DFT results

Q: What does rev-vdW-DF2 give for a vacancy of Se beside a vacancy of Se across the layer in free-standing monolayer 2H-WSe2 (remark: not checked against measurements)?
A: The energy of formation when neutral, from solid selenium is 4.85 eV, the neutral defect formation energy (W-rich) is 3.37 eV and the neutral defect formation energy (Se-rich) is 4.85 eV.

Q: What does rev-vdW-DF2 give for free-standing 1T-PtSe<sub>2</sub> monolayer with N at the Se site (remark: not checked against measurements)?
A: The E<sub>f</sub>(q = 0), N<sub>2</sub> gas and solid Se references is 3.10 eV.